Simulation summary

When GeSi2 (Cm, no. 8) (+1% [100] uniaxial strain) is calculated with DFT (PBEsol), the E(ε) − E(0) is 0.905 meV/atom and the uniaxial stress σ (positive in tension) is 1.398 GPa.
We ran PET-OMat-S (machine-learned potential) on CoPd (C2/m) (+0.5% biaxial strain in the (100) plane) and found that its E(ε) − E(0) is 0.668 meV/atom and its direction-averaged in-plane stress σip (positive for tension) is 1.390 GPa.
When Zr2S3Te (Pmn21, no. 31) (under biaxial strain of -2% in the (010) plane) is calculated with DFT-LDA, the E(ε) − E(0) is 9.467 meV/atom and the direction-averaged in-plane stress σip (positive for tension) is -3.236 GPa.
When MgCdZn4S6 (R3m, no. 160) (under biaxial strain of +1% in the (11-20) plane) is calculated with MACE-MPA-0 (machine-learned potential), the E(ε) − E(0) is 1.491 meV/atom and the direction-averaged in-plane stress σip (positive for tension) is 1.103 GPa.